Computed values

Within HSE06 with independent particles, triclinic Mn3NbO8 (P1, no. 1) (wavelength: 193) is found to have an α at 193 nm based on the HSE06 electronic structure of 110.60 per μm and an independent-particle optical dielectric constant from the HSE06 band structure of 6.15.
orthorhombic InZrF5 (Cmce, no. 64) (wavelength: 193) was studied in HSE06 with independent particles, where its α at 193 nm based on the HSE06 electronic structure equals 32.81 per μm, its independent-particle optical dielectric constant from the HSE06 band structure equals 3.05 and its Abbe number from the HSE06 band structure equals 21.3.